formula, space group, theory, B_0 [GPa]
CaCdSn2O6, Imm2, DFT-PBEsol, 165